According to Boltzmann equation in r2SCAN, TmHO in #215 has a Wigner coherence term as a fraction of the total lattice thermal conductivity at room temperature (r2SCAN, Boltzmann transport) of 3.18 %, a ratio of maximum to minimum directional lattice thermal conductivity at room temperature from the Boltzmann transport equation with the r2SCAN functional of 1.00, a lowest directional κ_L at room temperature (r2SCAN) of 13.5 W/m-K, a ⟨Γ/ω⟩ (phonon BTE, r2SCAN, 300 K) of 1.59 % and a direction-averaged lattice contribution to the thermal conductivity at room temperature from Boltzmann transport theory at the r2SCAN level of 13.50 W/m-K.
At the r2SCANh level, LaAgTi2O6 in #65 shows a ΔH_f of -3.06 eV atom⁻¹.
At the phonons alone in PBEsol, at 300 K, with spin-orbit coupling level, Ta4NbRe3 in #123 shows a resistivity due to phonon scattering at room temperature, calculated with spin-orbit interaction of 5.32 μΩ-cm and an electron mean free path at room temperature including spin-orbit coupling of 27.9 nm.
According to an optimally tuned hybrid (PBE-based), ordered Sc0.125Ga0.875N in #8 has a tuned fraction of short-range exact exchange of 20.8 % and a Wannier spread Ω of the orbital used for tuning of 1.68 Å².
According to Boltzmann equation in r2SCAN+U, AgPb2Zn2V3O12 in #142 (temperature: 300) has a mean relative phonon linewidth at room temperature (r2SCAN+U) of 7.3 % and a relative coherence contribution to the lattice thermal conductivity at room temperature (r2SCAN+U) of 66 %.
At the HSE06 with spin-orbit coupling level, PbC2N2H7I2Br in #1 shows a HSE06 single-axis weight of the spin polarisation at the bottom of the conduction band of 60 %, a CB-edge spin splitting Δ_c from HSE06 of 141 meV, a HSE06 split-off energy at the conduction band minimum of 1.571 eV, an energy gap E_g from the HSE06 hybrid functional with spin–orbit interaction of 1.17 eV, a single-axis spin fraction at the valence band edge in HSE06 of 56 % and a valence-band-edge spin splitting calculated with HSE06 of 18 meV.
According to r2SCAN, Li4Ca3O5 in R-3m has a rigidity modulus of 77 GPa and an E of 185 GPa.
At the Ziman's formula (on r2SCAN's electron-phonon coupling, with PBEsol's spin-orbit correction) level, Ir4ZnAl3 in #229 (spin-orbit: if heavy) shows a phonon-limited TCR at room temperature (r2SCAN, including any SOC correction) of 0.382 % per K.
According to HSE06, HgMn2S3 in P3m1 has a theoretical bandgap energy of 1.58 eV.
According to r2SCAN+U, NiScO3 in #14 has a rigidity modulus of 92 GPa and an E of 240 GPa.
At the r2SCAN+rVV10 level, HfSn2S4 in #12 shows a ΔH_f of -1.05 eV atom⁻¹.
At the r2SCAN level, Tm2ReAl3 in #194 shows an electron–phonon coupling constant times mean square phonon energy in r2SCAN of 150 meV² and an Allen–Dynes logarithmic average frequency of 16.5 meV.
At the HSE06 level, RbKHfTaON3 in #160 shows a theoretical bandgap energy of 2.34 eV.
According to r2SCAN, Sc6C2O2N in C2/m (spin-orbit: if heavy) has a r2SCAN square-wire resistivity ρ (w = 8 nm, T = 300 K, any SOC correction included) of 48.0 μΩ-cm.
At the r2SCAN+rVV10 level, the (10-10) surface of ScZr3Te4 in P-3m1 shows a surface energy of 0.95 J m⁻².
According to G0W0@r2SCAN (with r2SCAN's spin-orbit coupling added), MgI2 in #136 has a theoretical min. direct gap (G0W0, incl. SOC) of 4.10 eV and a theoretical minimum direct gap minus fundamental gap from G0W0 with spin-orbit coupling of 0.00 eV.
According to PBEsol, BaCaNi2H6 in #225 has a rigidity modulus of 47 GPa and an E of 120 GPa.
At the r2SCAN level, a (211) slab of Fe3Sn in #221 shows a surface energy of 1.59 J m⁻².
At the r2SCAN level, Mg2IrAg in #225 shows a theoretical bandgap energy of 0.00 eV.
At the r2SCAN+rVV10 level, LiMg6Ga2AlTe9 in Cm shows a ΔH_f of -0.83 eV atom⁻¹.
At the DD-r2SCANH with spin-orbit coupling level, Ag4MgBeSi2Se8 in #81 shows a theoretical bandgap energy of 2.59 eV.
At the r2SCAN level, BaBi6O in #164 shows a V/N of 34.8 Å^3/atom.
At the Boltzmann equation in PET-MAD, on a structure that the potential relaxed and DFT didn't level, Sr6Cu2O9 in #55 (temperature: 300) shows a coherence fraction κ_C/κ_L at room temperature (MLIP, BTE) of 14.95 %, a four-phonon scattering fraction for heat-carrying phonons at room temperature (BTE, MLIP) of 8.4 %, a phonon mean free path at 50% cumulative lattice thermal conductivity at room temperature (BTE, machine-learning potential) of 36.5 nm, a phonon thermal conductivity along a at room temperature from the BTE with MLIP force constants of 3.31 W/m-K, a phononic thermal conductivity κ_ph parallel to the crystallographic b axis at room temperature from the BTE with a machine learning potential (MLP) of 3.18 W/m-K and a phonon thermal conductivity along the c axis at room temperature from the BTE with an ML potential of 3.72 W/m-K.
According to HSE06, BeSi5C4N2 in #115 has a theoretical minimum vertical gap between the valence and conduction bands of 2.65 eV.
According to r2SCAN, NbAl5 in P6322 has a crystal density of 3.93 g/cm³, an E_compound − E_competing phases of 90 meV/atom, an E_coh of 4.30 eV atom⁻¹ and a DOS at E_F of 0.69 per eV per atom.
At the BEEF-vdW against the same mixture relaxed again level, Ba8Be24O31 in #5 (compare: mixture) shows a reaction energy for formation from competing phases with the BEEF-vdW functional of 30 meV/atom.
According to r2SCAN, the (0001) surface of Hf3Ti2Si3B in P63/mcm has a surface energy of 2.23 J m⁻².
According to a learned potential, on a structure that the potential relaxed and DFT didn't, Li2Hg in P6222 has a V_MLIP (MLIP-relaxed geometry, not DFT-relaxed) of 16.94 Å^3/atom, a formation energy from a machine-learning potential on its own relaxed structure without DFT relaxation of -0.325 eV atom⁻¹ and an energy relative to competing phases from a machine-learning potential, on a geometry optimized with the potential but not with DFT of 22 meV/atom.
At the Meep, on r2SCAN with the gap of HSE06 level, GeSeS in #24 shows a WGP extinction ratio at 193 nm of 27.1 dB and a pass-axis transmittance of the wire grid at 193 nm of 28 %.
At the r2SCAN level, PbMo6O12 in #148 (temperature: 300) shows a r2SCAN-BTE phonon thermal conductivity at room temperature, maximised over all directions of 4.72 W/m-K, an average LTC at room temperature excluding isotope scattering, from r2SCAN Boltzmann transport calculations of 3.38 W/m-K, a four-phonon scattering fraction for heat-carrying modes at room temperature from the Boltzmann transport equation with r2SCAN of 6.6 %, a MFP below which phonons contribute 50% of κ_lat at room temperature (r²SCAN, BTE) of 19.0 nm, a lattice contribution to the thermal conductivity along a at room temperature (Boltzmann transport, r2SCAN functional) of 2.68 W/m-K and a lattice contribution to the thermal conductivity along b at room temperature (Boltzmann transport, r2SCAN meta-GGA) of 2.68 W/m-K.
According to G0W0@r2SCAN, ScTaC2 in #166 has a hot-electron lifetime at 2 eV (G0W0) of 16.5 fs, a mean free path for inelastic scattering of 2 eV electrons at the G0W0 level of 10.2 nm, a mean free path for inelastic scattering of 5 eV electrons at the G0W0 level of 1.6 nm, an inelastic lifetime τ of 2 eV holes in the G0W0 approximation of 9.2 fs and an inelastic scattering length of holes at 2 eV in the G0W0 approximation of 4.6 nm.
According to HSE06, SnGeTeSe in #31 has a theoretical minimum vertical gap between the valence and conduction bands of 1.16 eV.